At the r²SCAN level, the (100) surface of Sc5Co (C2/m) (20.3 Å film) shows a mean distance to the nearest neighbour of 2.754 Å, a distance between the film's outermost nuclei of 18.55 Å and a shortest distance between two atoms of 2.578 Å. At the PBEsol level, Ag1 Au6 Ba2 Zn1(010) (No. 12) (10.3 Å slab) shows a mean distance to the nearest neighbour of 2.686 Å, a distance between the film's outermost nuclei of 9.434 Å and a shortest distance between two atoms of 2.479 Å. According to HSE06+D3, a free-standing 2D crystal of Hf1 Pt3 S8 (No. 12) (2L) has a mean distance to the nearest neighbour of 2.382 Å, a height between the outermost atoms of 8.729 Å and a mean spacing of the layers of 5.779 Å. At the HSE06 level, Ag2 Ge1 Mg1 Te4(100) (No. 121) (15.8 Å slab) shows a mean distance to the nearest neighbour of 2.647 Å, a distance between the film's outermost nuclei of 16.03 Å and a shortest distance between two atoms of 2.531 Å. At the r²SCAN level, Au2 Sn1(001) (No. 139) (12.7 Å slab) shows a mean distance to the nearest neighbour of 2.757 Å, a distance between the film's outermost nuclei of 10.74 Å and a shortest distance between two atoms of 2.628 Å. According to r²SCAN, Ba1 Ga2 Pd2 Y1(11-20) (No. 164) (4.5 Å slab) has a mean distance to the nearest neighbour of 2.732 Å, a distance between the film's outermost nuclei of 2.622 Å and a shortest distance between two atoms of 2.542 Å. At the PBEsol level, Cr1 Ir5(110) (No. 38) (4.6 Å slab) (remark: doubtful) shows a mean distance to the nearest neighbour of 2.487 Å, a distance between the film's outermost nuclei of 3.162 Å and a shortest distance between two atoms of 2.416 Å. At the r²SCAN level, Ni3 Si4(010) (No. 12) (5.4 Å slab) shows a mean distance to the nearest neighbour of 2.282 Å, a distance between the film's outermost nuclei of 3.652 Å and a shortest distance between two atoms of 2.243 Å. At the PBEsol level, Ni2 Pt1(001) (No. 141) (16.5 Å slab) shows a mean distance to the nearest neighbour of 2.512 Å, a distance between the film's outermost nuclei of 14.53 Å and a shortest distance between two atoms of 2.457 Å. At the r²SCAN level, P2 Pd1 Rh1 Sr1(100) (No. 119) (4.1 Å slab) shows a mean distance to the nearest neighbour of 2.451 Å, a distance between the film's outermost nuclei of 2.475 Å and a shortest distance between two atoms of 2.303 Å. At the r²SCAN level, the (010) surface of W2MoVO8 (Cmm2) (3.4 Å film) (remark: doubtful) shows a mean distance to the nearest neighbour of 1.895 Å, a distance between the film's outermost nuclei of 2.605 Å and a shortest distance between two atoms of 1.847 Å. According to PBEsol, a (11-20)-oriented film of Ni1 Si2 Sr1 (~10 Å thick, indexed on the ordered crystal's axes, outermost Ni replaced by Pt) has a mean distance to the nearest neighbour of 2.522 Å, a height between the outermost atoms of 8.422 Å and a distance from a replaced site to the nearest atom of the rest of the film of 2.375 Å. According to r²SCAN, Ni5 Ru1(010) (No. 59) (11.2 Å slab) has a mean distance to the nearest neighbour of 2.444 Å, a distance between the film's outermost nuclei of 9.854 Å and a shortest distance between two atoms of 2.398 Å. According to HSE06, At1 Co1 O6 Ra1(11-20) (No. 149) (5.2 Å slab) has a mean distance to the nearest neighbour of 1.879 Å, a distance between the film's outermost nuclei of 4.482 Å and a shortest distance between two atoms of 1.624 Å. According to PBEsol, a (010)-oriented film of Rh2 Ti1 (thickness ~8 Å, Ni replacing the outermost Rh atoms) has a mean distance to the nearest neighbour of 2.371 Å, a height between the outermost atoms of 5.987 Å and a distance from a replaced site to the nearest atom of the rest of the film of 2.310 Å. At the HSE06 level, the (11-20) surface of CdInPSe (R3m) (10.5 Å film) shows a mean distance to the nearest neighbour of 2.548 Å, a distance between the film's outermost nuclei of 8.903 Å and a shortest distance between two atoms of 2.480 Å.